Computed values

* La,Ta-codoped polar orthorhombic Hf₀.₅Zr₀.₅O₂ (Pca2₁) with 12.5% La and 12.5% Ta on the cation sites, cell relaxed to zero stress, single Hf₁₂Zr₁₂La₄Ta₄O₆₄ SQS, all units switched together through Pbcm, oxygen penetrating the cation planes: LDA (remark: not checked against measurements; the polar phase is strongly distorted) energy barrier for polarization reversal 122.3 meV per formula unit, energy of the polarization-reversed state with respect to the starting state, for a fixed dopant arrangement 2.2 meV per formula unit, half the switched polarization along c 71.7 μC/cm²
* wurtzite AlN doped with 16.7% Y on the cation sites, (0001) film, εxx = εyy = +1%, single SQS cell (Al₄₀Y₈N₄₈), lowest unconstrained switching pathway found, 48 f.u. switched: r2SCAN (remark: not checked against measurements) energy barrier for polarization reversal 58.7 meV per formula unit
* polar orthorhombic (Pca21) ZrO2 with Gd on 6.25% of the cation sites, Si on 3.12% of the cation sites and compensating vacancies on 1.56% of the O sites, stress-free, one quasi-random Zr29Gd2SiO63 cell, uniform polarization reversal through the tetragonal structure: LDA (remark: not checked against measurements) energy barrier for polarization reversal 30.9 meV per formula unit, energy of the polarization-reversed state with respect to the starting state, for a fixed dopant arrangement 29.8 meV per formula unit, half the switched polarization along c 43.5 μC/cm²
* wurtzite ZnO doped with 25% Cd on the cation sites, zero stress, single Zn₃₆Cd₁₂O₄₈ SQS, lowest-energy unconstrained switching path found, 48 f.u. reversed: r2SCAN (remark: not checked against measurements) energy barrier for polarization reversal 53.8 meV per formula unit
* wurtzite GaN with 16.7% Ca and 16.7% Zr on the cation sublattice, cell relaxed to zero stress, single Ga₃₂Ca₈Zr₈N₄₈ SQS, all units switched together via the layered hexagonal phase: HSE06 on r²SCAN+rVV10 geometries (remark: not checked against measurements) energy barrier for polarization reversal 244.5 meV per formula unit
* wurtzite GaN with charge-compensating vacancies on 2.08% of cation sites and 2.08% of N sites, stress-free Ga₄₇N₄₇ supercell, lowest-barrier unconstrained polarization reversal pathway found in 48 f.u.: r²SCAN+rVV10 (remark: not checked against measurements) energy barrier for polarization reversal 104.3 meV per formula unit
* wurtzite Al₀.₈₃Sc₀.₁₇N doped with 4.17% Lu on the cation sites, cell relaxed to zero stress, single Al₃₈Sc₈Lu₂N₄₈ SQS, all units switched together via the layered hexagonal phase: r2SCAN (remark: not checked against measurements) energy barrier for polarization reversal 161.5 meV per formula unit, energy of the polarization-reversed state with respect to the starting state, for a fixed dopant arrangement 1.0 meV per formula unit, half the switched polarization along c 121.0 μC/cm²
* polar orthorhombic (Pca21) Hf0.5Zr0.5O2 with Ce on 6.25% of the cation sites, stress-free, one quasi-random Hf15Zr15Ce2O64 cell, uniform polarization reversal with oxygen crossing the cation planes, through Pbcm: r²SCAN+rVV10 (remark: not checked against measurements) energy barrier for polarization reversal 145.6 meV per formula unit, energy of the polarization-reversed state with respect to the starting state, for a fixed dopant arrangement 0.0 meV per formula unit, half the switched polarization along c 68.4 μC/cm²
* polar orthorhombic (Pca2_1) Hf₀.₅Zr₀.₅O₂, Y on 6.25% of cation sites, compensating O vacancies on 1.56% of O sites, uncompensated O vacancies on 1.56% of O sites, cell relaxed to zero stress, single Hf₁₅Zr₁₅Y₂O₆₂ SQS, all units switched together through Pbcm, oxygen penetrating the cation planes: r2SCAN (remark: not checked against measurements) energy barrier for polarization reversal 162.5 meV per formula unit, energy of the polarization-reversed state with respect to the starting state, for a fixed dopant arrangement 9.8 meV per formula unit, half the switched polarization along c 67.7 μC/cm²
* polar Pca2₁ HfO₂ containing Yb on 6.25% of cation sites together with compensating O-site vacancies on 1.56% of O sites, σ = 0, one Hf₃₀Yb₂O₆₃ SQS supercell, coherent polarization reversal with polar/spacer layer exchange: HSE06 on r²SCAN+rVV10 geometries (remark: not checked against measurements; may be too low, as this method's own top may lie elsewhere; another path to the same state is lower) energy barrier for polarization reversal 55.2 meV per formula unit
* polar Pca2₁ Hf₀.₅Zr₀.₅O₂ with cation-site Ga and anion-site F fractions of 3.12% and 1.56% respectively, σ = 0, one Zr₁₆Hf₁₅GaO₆₃F SQS supercell, coherent polarization reversal with polar/spacer layer exchange: r²SCAN+rVV10 (remark: not checked against measurements; another path to the same state is lower) energy barrier for polarization reversal 92.8 meV per formula unit
* w-ZnO, (0001) epitaxial film, +1% biaxial strain, polarization reversal of 48 formula units along the lowest path found without constraints: PBEsol (remark: not checked against measurements) energy barrier for polarization reversal 56.9 meV per formula unit
* wurtzite GaN doped with 8.33% Y on the cation sites, (0001) film, εxx = εyy = -2%, single SQS cell (Ga₄₄Y₄N₄₈), lowest unconstrained switching pathway found, 48 f.u. switched: PBEsol (remark: not checked against measurements) energy barrier for polarization reversal 101.1 meV per formula unit
* Ti-doped polar orthorhombic HfO₂ (Pca2₁) with Ti on 9.38% of cation sites, σ = 0, one Hf₂₉Ti₃O₆₄ SQS supercell, coherent polarization reversal with polar/spacer layer exchange: PBEsol (remark: not checked against measurements) energy barrier for polarization reversal 58.8 meV per formula unit, energy of the polarization-reversed state with respect to the starting state, for a fixed dopant arrangement 0.1 meV per formula unit, half the switched polarization along c 53.1 μC/cm²
* wurtzite Zn0.67Mg0.33O with Ti on 2.08% of the cation sites and compensating vacancies on 2.08% of the cation sites, stress-free, one quasi-random Zn30Mg16TiO48 cell, uniform polarization reversal through the layered hexagonal structure: PBEsol (remark: not checked against measurements) energy barrier for polarization reversal 38.8 meV per formula unit, energy of the polarization-reversed state with respect to the starting state, for a fixed dopant arrangement 5.0 meV per formula unit, half the switched polarization along c 80.0 μC/cm²
* wurtzite AlN with 33.3% Zn and 16.7% Ta on the cation sublattice, cell relaxed to zero stress, single Al₂₄Zn₁₆Ta₈N₄₈ SQS, all units switched together via the layered hexagonal phase: r²SCAN+rVV10 (remark: not checked against measurements) energy barrier for polarization reversal 125.8 meV per formula unit, energy of the polarization-reversed state with respect to the starting state, for a fixed dopant arrangement -14.9 meV per formula unit, half the switched polarization along c 118.3 μC/cm²